First-principles data

formula; space group; system; method; remark; m*_DOS,e (HSE06) [m₀]
Ag2CrCl6; P-1; -; HSE06 with spin-orbit coupling where it matters, at 300 K; without spin-orbit coupling; 5.63
orthorhombic FO₆SbTa₂; Imma; -; HSE06 with spin-orbit coupling where it matters, at 300 K; -; 0.61
hexagonal BaBe₂O₄Zn; P6̄2c; carriers: electrons; HSE06 with spin-orbit coupling where it matters, at 300 K; -; 0.58
cubic AlAs₈In₇; F4̄3m; -; HSE06 with spin-orbit coupling where it matters, at 300 K; -; 0.04
orthorhombic SiSe (silicon monoselenide); Cmc2₁; -; HSE06 with spin-orbit coupling where it matters, at 300 K; -; 0.72
rhombohedral Ba₃La₄O₉; R3; carriers: electrons; HSE06 with spin-orbit coupling where it matters, at 300 K; -; 0.57
NbO(AsO4); P4/n; carriers: electrons; HSE06 with spin-orbit coupling where it matters, at 300 K; -; 1.16
BiSb3F20; C2; -; HSE06 with spin-orbit coupling where it matters, at 300 K; -; 2.25
Ga4GeSb2Te; I-42m; -; HSE06 with spin-orbit coupling where it matters, at 300 K; -; 0.27
orthorhombic FNb₂O₆Sb; Imma; -; HSE06 with spin-orbit coupling where it matters, at 300 K; -; 0.63
Cu2BeSiTe4; I-42m; -; HSE06 with spin-orbit coupling where it matters, at 300 K; -; 0.44
orthorhombic InNOZn; Pca2₁; -; HSE06 with spin-orbit coupling where it matters, at 300 K; -; 0.14
orthorhombic Ba₂O₅Sc₂; Ima2; carriers: electrons; HSE06 with spin-orbit coupling where it matters, at 300 K; -; 0.72
CaZn7O8; P3m1; -; HSE06 with spin-orbit coupling where it matters, at 300 K; -; 0.27
monoclinic Ba₃Ge₂Sb₄; P2₁/c; -; HSE06 with spin-orbit coupling where it matters, at 300 K; -; 1.14
cubic ZnTe (zinc telluride); F4̄3m; -; HSE06 with spin-orbit coupling where it matters, at 300 K; -; 0.12